layer of (100)-oriented o-Hf0.5Zr0.5O2 with an amorphous SiO2 underlayer, Zr atom (bonded to 2 H at 1.89 to 1.91 Å and 6 O at 2.06 to 2.42 Å; bonded to the added H; 1.5 Å into the orthorhombic Hf0.5Zr0.5O2 from the interface) at an O vacancy with added 2 H (charge 0; 0.9 Å into the orthorhombic Hf0.5Zr0.5O2 from the interface) in a stack
functional: r2SCAN ΔSCF on HSE06 geometries
remark: atoms' shifts narrowly missed their lab check; one small model of the interface; the alloy is an ordered stand-in
chemical shift of the Zr 3d line relative to its mean in defect-free orthorhombic Hf0.5Zr0.5O2: -0.50 eV

Ga-site vacancy close to the SiO2/GaN(1-100) interface, 3.4 Å into the GaN from interface 2, at a site bonded to 4 N
functional: DFT-HSE06
remark: one site in one model; a metastable level; the defect moves or rebonds away from this site; a broken-symmetry spin state; this method missed its lab check; includes rebonding
vertical trap level above E_V of GaN, charge state +2 → +1: 2.77 eV
relaxation energy after the vertical transition from charge +2 to +1: 1.67 eV
ΔQ (+2/+1): 14.4 amu^½ Å

glassy As2Se3, reaction As-As + HCl → As-Cl + H-As of one molecule with one As-As bond, at one 2.48 Å bond picked as typical, with the attacked As bonded to 2 Se and 1 As, and the leaving As to 2 Se and 1 As at angles of 97° and 102° to the bond
functional: r2SCAN+rVV10
remark: not checked against measurements; a learned potential made the glass
energy of the pre-reaction complex relative to the gas-phase molecule and the bare glass: -0.20 eV

monoclinic HfO2 [P21/c], In on Hf's site next to interstitial H, charge -1, spin 1/2, about C1 symmetry, nucleus: Hf with 7 O at 2.04 to 2.26 Å, 5.65 Å from the atom with the most spin
functional: r2SCAN on HSE06 geometries
remark: hardly checked against measurements for such a metal; this charge is never the stable one; the orbital term is left out, and may be large; the isotropic part lacks core polarization
A_iso(¹⁷⁷Hf): 15.1 MHz
axial part (A∥ − A_iso)/2 of the ¹⁷⁷Hf hyperfine tensor: -0.40 MHz

single Mo adatom at a B step (with a triangular microfacet) of fcc Co(111)
functional: transition-state theory on RPBE
remark: the same calculation in r2SCAN+rVV10 missed its lab check on barriers; the adatom is metastable, as it's lower once it enters or rearranges the surface; functionals disagree on its spin
hop-over (roll-over) step-descent rate per path at 25 °C: 0.28 s⁻¹
hop-over (roll-over) step-descent rate per path at 100 °C: 130 s⁻¹
hop-over (roll-over) step-descent rate per path at 250 °C: 130000 s⁻¹
hop-over (roll-over) step-descent rate per path at 400 °C: 6.3e+06 s⁻¹

beta-Ga2O3 [C2/m], S-Be pair (SO–BeGa), charge 0, spin 1/2, on the Ga site with 4 O at a mean 1.84 Å and the O site with 3 Ga at a mean 1.91 Å, about Cs symmetry, nucleus: Ga with 4 O at 1.83 to 1.87 Å, 3.25 Å from the atom with the most spin, mean of 2 alike
functional: DFT-HSE06
remark: this charge is never the stable one; the isotropic part lacks core polarization
gallium-69 contact hyperfine constant: -12.3 MHz
b(⁶⁹Ga) (axial hf term, A∥ = a + 2b): 0.31 MHz

low-cristobalite SiO2(101) surface with 4.9 Cl per 100 Å², etch step (*O)SiCl3 + Cl2(g) → *OCl + SiCl4(g) (Cl2 breaking the last Si-O back bond; once the site has reacted with 2 HCl), 1.63 nm² cell
functional: transition-state theory on HSE06-D3(BJ)//r2SCAN+rVV10 with a CCSD(T) cluster correction
remark: r2SCAN+rVV10 missed its lab check on barriers; a lower path may exist
log10 of the elementary-step rate per free surface site in s⁻¹ from the gas at p = 1 Torr and T = 25 °C: -50.5
log10 of the elementary-step rate per free surface site in s⁻¹ from the gas at p = 1 Torr and T = 250 °C: -27.9
log10 of the elementary-step rate per free surface site in s⁻¹ from the gas at p = 1 Torr and T = 600 °C: -15.7
log10 of the rate constant in s⁻¹ for reaction from the adsorbed state at 25 °C: -45.2
log10 of the rate constant in s⁻¹ for reaction from the adsorbed state at 250 °C: -20.9
log10 of the rate constant in s⁻¹ for reaction from the adsorbed state at 600 °C: -8.0

Mo in place of an interfacial Ni atom in the NiAl(110)/Ru(0001) coincidence cell, one solute atom per 0.93 nm², matched at 8:15 surface cells, rotated by 30°, Ru strained by -0.2% and -2.2%
functional: DFT-PBEsol
remark: the same calculation in r2SCAN missed its lab check; an idealized interface, with no sites tried inside the Ru; the conductor would break within itself first
Rice-Wang ΔW_sep per solute, solute retained on the cleaved NiAl surface (< 0 embrittling): 0.67 eV

cubic rocksalt (B1) GaN with lithium and tantalum substituting 4.17% and 4.17% of the cations, respectively, stress-free, one quasi-random Ga44Li2Ta2N48 cell
functional: r2SCAN+rVV10
average volume per cation: 18.87 Å^3

a single Ag adatom on W(110) under 1.5% of biaxial compression
functional: transition-state theory on PBEsol with r2SCAN+rVV10's prefactor
remark: not checked against measurements
hopping rate per path in the easiest direction at 25 °C: 1.5e+08 s⁻¹
hopping rate per path in the easiest direction at 100 °C: 7.8e+08 s⁻¹
hopping rate per path in the easiest direction at 250 °C: 5.2e+09 s⁻¹
hopping rate per path in the easiest direction at 400 °C: 1.5e+10 s⁻¹

Pd-Al compound Pd2Al3 [P-3m1], cleavage along the (01-12) plane, D513 structure, cut between atomic planes 1.93 Å apart, with Pd and Al outermost on both sides
functional: DFT-r2SCAN
remark: the indices depend on the axes' setting, which may be turned 180° about c from the usual one
energy per unit area to pull the two half-crystals rigidly apart by 1.4 Å: 2.442 J/m2
energy per unit area to pull the two half-crystals rigidly apart by 1.9 Å: 2.948 J/m2
energy per unit area to pull the two half-crystals rigidly apart by 2.6 Å: 3.275 J/m2
energy per unit area to pull the two half-crystals rigidly apart by 3.6 Å: 3.384 J/m2
unrelaxed W_sep at large separation: 3.408 J/m2

ZnInGaO4 [R3m], Fe on In's site, ordered model, charge +1, 4 unpaired electrons, no free-carrier scattering, 1e20 defects/cm³
functional: r2SCAN + T-matrix and Boltzmann transport
remark: this method missed its lab check on dopants that give free carriers; the defect's scattering is probably a little low; leaves out scattering by the defect's spin or reorientation; the change in the bonds probably reaches beyond the atoms calculated; the real, disordered material conducts heat much less well
mean phonon-defect scattering rate at 0.5 THz (force-constant perturbation only): 0.037 ns⁻¹
mean phonon-defect scattering rate at 1 THz (force-constant perturbation only): 0.59 ns⁻¹
mean phonon-defect scattering rate at 1.5 THz (force-constant perturbation only): 3.2 ns⁻¹
mean phonon-defect scattering rate at 2 THz (force-constant perturbation only): 10 ns⁻¹
mean phonon-defect scattering rate at 3 THz (force-constant perturbation only): 50 ns⁻¹
mean phonon-defect scattering rate at 4 THz (force-constant perturbation only): 74 ns⁻¹